Calculated properties

orthorhombic Ni2P3Ti4 (Amm2) by DFT-LDA => density of electronic states g(E) within roughly 0.4 eV on either side of the Fermi level 0.598 states/eV per atom
tetragonal Al3Au4La2Si (P-4m2) by DFT (PBEsol) => density of electronic states g(E) within roughly 0.4 eV on either side of the Fermi level 0.501 states/eV per atom
trigonal Cs2I6NaV (P-3m1) by r2SCAN meta-GGA (remark: doubtful: the run may have ended in a false, metastable or unconverged electronic or spin state) => density of electronic states g(E) within roughly 0.4 eV on either side of the Fermi level 0.391 states/eV per atom, spin polarisation near the Fermi level 86.95 %, maximum site-projected spin moment 2.128 μ_B
TiNb3 (Fm-3m), neutral Nb vacancy (next to 4 Nb and 4 Ti), 32-atom cell by HSE03 => density of electronic states g(E) within roughly 0.4 eV on either side of the Fermi level 1.322 states/eV per atom
Sc6SiS5 (C2/m), In substituting for Si, 1 in 4 by r²SCAN+SOC => density of electronic states g(E) within roughly 0.4 eV on either side of the Fermi level 0.432 states/eV per atom
orthorhombic Ge6Mo2NbSi2W (Imm2) by revTPSS => density of electronic states g(E) within roughly 0.4 eV on either side of the Fermi level 0.293 states/eV per atom
A15 Nb3Ge (Pm-3n), Fe substituting for Ge, 1 in 8 by DFT-LDA => density of electronic states g(E) within roughly 0.4 eV on either side of the Fermi level 1.032 states/eV per atom
TiTaW6 (P4/mmm) by rVV10 => density of electronic states g(E) within roughly 0.4 eV on either side of the Fermi level 0.601 states/eV per atom